First-principles data

[r²SCAN] wurtzite GaN (P6₃mc), fluorine-fluorine pair (Fᵢ–Fᵢ), charge -2, Cs symmetry, further mode above the host's phonon bands: the highest of 4, largest on an N with 4 Ga as neighbours: harmonic wavenumber = 825 cm-1
[rev-vdW-DF2] SiO₂ (amorphous, surface OH: 4.1 nm⁻²), band of the Si-O stretch of O bonded to Hf and Si (the higher in wavenumber of 2 such; one mode per cell) at the reacting site after the step (O)2Hf(NEtMe)2* + H2O → (O)2Hf(NEtMe)(OH)* + HNEtMe (earlier: Hf(NEtMe)4 binds at O-H and loses NEtMe as HNEtMe, then the grafted group loses NEtMe as HNEtMe to another O-H), cell covering 1.5 square nanometres (remark: such values missed their lab check in r2SCAN+rVV10; one small patch, and a learned potential made the glass; the product may have lower forms): harmonic wavenumber = 1037 cm-1